Calculated properties

## Sr₂Au₆Si₃ (R3̄c)
r2SCAN results
elastic shear modulus: 29 GPa
elastic modulus: 78 GPa

## trimagnesium diborate (Pnnm)
r2SCAN results
elastic shear modulus: 86 GPa
elastic modulus: 213 GPa

## LaY3Mn4Si4 (P4mm)
r2SCAN results
elastic shear modulus: 58 GPa
elastic modulus: 140 GPa

## UHfZr₂N₄ (R3m)
r2SCAN results
elastic shear modulus: 147 GPa
elastic modulus: 367 GPa

## Bi₃AsTe₃ (R3m)
r2SCAN+rVV10 results
elastic shear modulus: 23 GPa
elastic modulus: 57 GPa

## YRh₆Sb₄ (P6̄m2)
r2SCAN results
elastic shear modulus: 49 GPa
elastic modulus: 135 GPa

## ordered In₀.₇₅Al₀.₂₅N (Pmn2₁)
r2SCAN results
elastic shear modulus: 71 GPa
elastic modulus: 185 GPa

## Li₂Pd₅Si (Cmcm)
r2SCAN results
elastic shear modulus: 33 GPa
elastic modulus: 92 GPa